First-principles data

Crystal, Symmetry, Case, Functional, Electron affinity [eV]
MoO2Cl2, Pmc21, "sheet, 2 layers", HISS+SOC, 5.87